Computed values

When a (010) slab of monoclinic Y₃CoTe (space group P2₁/m) (film 5.8 angstroms in thickness) is calculated with HISS+SOC, the computed Eg is 0.0 eV.

We ran HSE06@PBE on the (001) surface of MgHf2O5 (space group Cmcm) (10.4 Å film) and found that its computed Eg is 5.2 eV.

When a (0001) film of Ir2In3 (about 11 Å thick, with Ga for the outermost In) is calculated with HISS, the computed Eg is 0.0 eV.

When Hf3TiAs4 (space group P3m1) is calculated with DFT-HSE06, the computed Eg is 0.0 eV.

When monoclinic Nb₂Mo₂CN₃ (space group P2/m) is calculated with r²SCAN+rVV10, the computed Eg is 0.0 eV.

When a (110) slab of cubic Cs₂GeBr₆ (space group Fm-3m) (film 11.3 angstroms in thickness) is calculated with HSE03, the computed Eg is 2.0 eV.

When a (111) slab of cubic dimagnesium carbide (Mg₂C) (space group Fm-3m) (film 15.7 angstroms in thickness) is calculated with HSE12s, the computed Eg is 1.4 eV.

We ran DFT-PBEsol on a (11-20) slab of rhombohedral BaMg₂Zn₂Ge₂ (space group R-3m) (film 4.5 angstroms in thickness) and found that its computed Eg is 0.2 eV.

We ran DFT-r2SCAN on a (110) slab of cubic HfZrMoIr (space group F-43m) (film 4.6 angstroms in thickness) and found that its computed Eg is 0.0 eV.

We ran DFT-PBEsol on tetragonal Hf₄MoPd (space group P4/mmm) and found that its computed Eg is 0.0 eV.

We ran r²SCAN+D3(BJ)-ATM on the (11-20) surface of Zn2In2O5 (space group R3m) (5.2 Å film) and found that its computed Eg is 1.1 eV. Experimentally, Zn2In2O5 (phase not stated) has a band gap of 2.9 eV (3.6e+20 carriers per cm³).

We ran DFT-HSE06 on the (101) surface of Ta4GeSi (space group P4/mcc) (3.9 Å film) and found that its computed Eg is 0.0 eV.